film of LaTc on Al$_2$O$_3$ | r2SCAN (remark: a learned potential made the glass; this method failed a lab check: effective work function on HfO₂) | eWF 3.309 eV
film of crystalline MoNbN$_2$ on ZrO$_2$, with 7 O/nm² at the interface | r2SCAN (remark: a learned potential made the glass; this method failed its lab check) | eWF 5.091 eV
film of crystalline TaWN$_2$ on HfSiO$_4$ | r2SCAN (remark: a learned potential made the glass; this method failed its lab check) | eWF 4.828 eV
crystalline Au on amorphous HfO2 | r2SCAN (remark: a learned potential made the glass; this method failed its lab check) | eWF 5.140 eV
film of largely disordered Re$_3$Ca on ZrO$_2$ | r2SCAN (remark: a learned potential made the glass; this method failed its lab check) | eWF 3.583 eV
film of crystalline Ag on HfSiO$_4$ | r2SCAN (remark: a learned potential made the glass; this method failed its lab check) | eWF 4.436 eV
film of crystalline Zr$_3$NbC$_4$ on ZrO$_2$, with 7 O/nm² at the interface | r2SCAN (remark: a learned potential made the glass; this method failed its lab check) | eWF 3.609 eV
IrNi on amorphous SiO2 | r2SCAN (remark: a learned potential made the glass) | eWF 4.606 eV | metal work function after separation from the dielectric 4.793 eV | unrelaxed W$_{ad}$ 0.729 J/m^2
film of Be$_3$Sn on HfO$_2$ | r2SCAN (remark: a learned potential made the glass; this method failed a lab check: effective work function on HfO₂) | eWF 3.458 eV
IrRh on amorphous HfO2 | r2SCAN (remark: a learned potential made the glass; this method failed a lab check: effective work function on HfO₂) | eWF 4.820 eV
Co3Sb on amorphous HfO2 | r2SCAN (remark: a learned potential made the glass; this method failed a lab check: effective work function on HfO₂) | eWF 4.643 eV
film of crystalline AgCd on HfSiO$_4$ | r2SCAN (remark: a learned potential made the glass; this method failed its lab check) | eWF 4.290 eV
film of crystalline MoTa on HfSiO$_4$, with 2 O/nm² at the interface | r2SCAN (remark: a learned potential made the glass; this method failed its lab check) | eWF 4.392 eV
film of crystalline Mo$_3$VC$_4$ on Al$_2$O$_3$, with 2 O/nm² at the interface | r2SCAN (remark: a learned potential made the glass; this method failed its lab check) | eWF 4.207 eV
film of crystalline Ir$_3$Ru on ZrO$_2$ | r2SCAN (remark: a learned potential made the glass; this method failed its lab check) | eWF 4.885 eV
film of crystalline WC on HfO$_2$ | r2SCAN (remark: a learned potential made the glass; this method failed its lab check) | eWF 4.370 eV
film of Cr$_3$Ru on HfO$_2$ | r2SCAN (remark: a learned potential made the glass; this method failed a lab check: effective work function on HfO₂) | eWF 4.028 eV
crystalline HfTa on amorphous Al2O3 with 7 O/nm² between them | r2SCAN (remark: a learned potential made the glass; this method failed its lab check) | eWF 3.912 eV
film of Mo$_3$Y on ZrO$_2$ | r2SCAN (remark: a learned potential made the glass; this method failed a lab check: effective work function on HfO₂) | eWF 3.574 eV
film of crystalline TiN on HfO$_2$ | r2SCAN (remark: a learned potential made the glass; this method failed its lab check) | eWF 3.718 eV
film of crystalline V$_3$TaC$_4$ on HfO$_2$, with 2 O/nm² at the interface | r2SCAN (remark: a learned potential made the glass; this method failed its lab check) | eWF 4.995 eV
film of Pt$_3$Mo on ZrO$_2$ | r2SCAN (remark: a learned potential made the glass; this method failed a lab check: effective work function on HfO₂) | eWF 4.780 eV
film of crystalline Ta$_3$Ni on ZrO$_2$, with 2 O/nm² at the interface | r2SCAN (remark: a learned potential made the glass; this method failed its lab check) | eWF 3.708 eV
film of crystalline WC on ZrO$_2$, with 2 O/nm² at the interface | r2SCAN (remark: a learned potential made the glass; this method failed its lab check) | eWF 4.662 eV
film of largely disordered Ir$_3$Pb on ZrO$_2$ | r2SCAN (remark: a learned potential made the glass; this method failed its lab check) | eWF 4.441 eV
film of TiZr on Al$_2$O$_3$ | r2SCAN (remark: a learned potential made the glass; this method failed a lab check: effective work function on HfO₂) | eWF 3.714 eV
film of Mg$_3$Ca on HfO$_2$ | r2SCAN (remark: a learned potential made the glass; this method failed a lab check: effective work function on HfO₂) | eWF 3.269 eV
crystalline Ru3Zr on amorphous HfO2 with 2 O/nm² between them | r2SCAN (remark: a learned potential made the glass; this method failed its lab check) | eWF 4.208 eV
film of Pt on SiO$_2$ | r2SCAN (remark: a learned potential made the glass) | eWF 5.114 eV | metal work function after separation from the dielectric 5.383 eV | unrelaxed W$_{ad}$ 0.415 J/m^2
film of crystalline NbZrN$_2$ on ZrO$_2$, with 7 O/nm² at the interface | r2SCAN (remark: a learned potential made the glass; this method failed its lab check) | eWF 4.549 eV
Ni3Cu on amorphous ZrO2 | r2SCAN (remark: a learned potential made the glass; this method failed a lab check: effective work function on HfO₂) | eWF 4.291 eV
film of largely disordered IrTi on Al$_2$O$_3$, with 4.5 O/nm² at the interface | r2SCAN (remark: a learned potential made the glass; this method failed its lab check) | eWF 4.645 eV